crystal, symmetry, method, remark, formation energy [eV per atom]
chalcopyrite MgSiP2, I-42d, LDA, -, -0.4
MgHfPtPd, F4̄3m, SevenNet-l3i5 (machine-learned potential), -, -0.9
Cu₄SnAs₁₀, R3m, PET-OMat-S (machine-learned potential), -, 0.0
Rh₃Zn₂Sb, P3̄m1, OFR2, -, -0.4
Li2AuCoO4, Pm, mBEEF, doubtful: it includes the strain energy of another functional's geometry, -1.3
ordered W₃Ge₀.₅Si₀.₅, Pm3̄, SevenNet-0 (machine-learned potential), -, -0.1
K₂CaSnS₄, P2/m, PBEsol, -, -1.2
IrRu₃, Imm2, SevenNet-0 (machine-learned potential), -, 0.0
h-ditungsten trinitride, -, LDA, -, -0.7
V₂Ru, P3̄m1, HSE06, -, -0.5
VCu₃, Pm3̄m, RPA@PBEsol, doubtful: it includes the strain energy of another functional's geometry, 0.2
NaAlTe₂, C2, rSCAN, doubtful: it includes the strain energy of another functional's geometry, -0.8